Simulation summary

NbTiN2 in P-6m2, in the unit cell of HfTiN2; GGA-PBEsol; mean distance to the nearest neighbour 2.178 Å; mean distance from the Nb site to its 6 nearest neighbours 2.193 Å